Computed values

| Compound | Space group | Case | Theory | Remark | Result |
|---|---|---|---|---|---|
| α-cristobalite SiO<sub>2</sub>(101) surface with 4.9 single silanols/nm² | - | etch step (*O)SiF3 + HF(g) → *OH + SiF4(g) (HF breaking the last Si-O back bond), in-plane cell area of 1.63 nm² | HSE06-D3(BJ)//r²SCAN+rVV10 | - | lowest unoccupied orbital energy ε<sub>LUMO</sub> of the slab relative to E<sub>vac</sub> (post-step, any volatile product removed) -1.46 eV |
| gas-phase reaction Co(iPr-amd)2 → Co(iPr-amd)(CH3) + CH3CH(CH3)NC(CH3)NCHCH3 | - | iPr-amd: N,N'-diisopropylacetamidinate | r²SCAN-D4//PBE0-D3(BJ) | not checked against measurements | ΔH_298K of reaction 242.7 kJ mol⁻¹ |
| gold (Au) | Fm-3m | O bound to a monovacancy, O coordinated by 3 Au | r2SCAN | - | O vibrational energy ħω (lowest of three modes, frozen host lattice) 34 meV; energy quantum of the second-highest of the three localised oxygen vibrations with the host held fixed 38 meV; highest O vibrational frequency ħω in the rigid-lattice approximation 38 meV |
| W2 cluster adsorbed on monolayer MoSe<sub>2</sub> | - | lowest-lying isomer found, unreacted with the support | PBEsol | the same calculation in r2SCAN+rVV10 missed its lab check; rests on an intact structure that is metastable against reacting with the surface | per-atom dissociation energy of the supported cluster into isolated adatoms 1.74 eV; adatom detachment energy (one atom, final state an isolated adatom) 3.49 eV; formation energy per atom relative to the bulk metal 5.46 eV; E<sub>b</sub> = (E<sub>slab</sub> + n E<sub>atom</sub> − E<sub>cluster</sub>/slab)/n 3.69 eV |
| aqueous-phase conversion of [Ga(H<sub>2</sub>O)<sub>6</sub>]³⁺ to [Ga(C<sub>2</sub>H<sub>7</sub>NO)(H<sub>2</sub>O)<sub>4</sub>]³⁺ by uptake of neutral C<sub>2</sub>H<sub>7</sub>NO and loss of 2 H<sub>2</sub>O | - | ligand, in any protonation state: ethanolamine | r²SCAN-D4/SMD//B3LYP-D4 with no outer waters | the same calculation in ωB97M-V/SMD missed its lab check; the method's mean absolute error on like measurements is 8.8 log units | log stability constant (log₁₀ K) at 25 °C 9.4 |
| amorphous In-Ga-O with In:Ga = 3:1 | - | In atom (bonded to 6 O; 3.22 Å from the defect) at interstitial H (charge -1; as a hydroxyl; nearest metals In at 2.5 Å, In at 2.5 Å, In at 2.8 Å, In at 3.0 Å and In at 3.1 Å) | r2SCAN | not checked against measurements; a learned potential made the glass; it may ionize in a larger cell; metals trap two of the electrons, and in HSE06 such forms are almost never as stable as charge +1; includes a lasting rearrangement of the glass; without the cell's charged background, about 0.2 eV higher per unit of positive charge; with the core hole its sign may differ | initial-state indium 1s core-electron binding energy minus its mean value in the film without defects 0.12 eV; change in the atom's initial-state In 1s binding energy on introducing the defect -0.08 eV |
| bare Cu(111) | - | reaction [C5HF6O2]* + HfCl4 → Cl* + [C5HF6O2]HfCl3* at a full inhibitor layer of hexafluoroacetylacetone (enol) (bound by Hhfac → C5HO2F6* + ½ H2; 2.7 per nm²), 1.48 nm² cell, gas at 10 Pa | transition-state theory on rev-vdW-DF2//r²SCAN+rVV10 | not checked against measurements; a higher saddle may lie on the way; a product has no bond to the surface, and might desorb; from a constrained structure, not a true saddle; the top may be a constrained point on the way into the layer; with estimated vibrations | log10(r<sub>net</sub> / s⁻¹) per site at 150 °C, competing reactions neglected -4.6; log10(r<sub>net</sub> / s⁻¹) per site at 250 °C, competing reactions neglected -3.6; log10(r<sub>net</sub> / s⁻¹) per site at 350 °C, competing reactions neglected -2.8 |
| helium–zinc neutral-atom pair in isolation | - | most stable electronic state found | scalar-relativistic r²SCAN | - | energy of the next electron configuration found above the lowest at 0.6 Å separation 0.15 eV; energy of the next electron configuration found above the lowest at 0.7 Å separation 0.47 eV; energy of the next electron configuration found above the lowest at 0.8 Å separation 0.79 eV |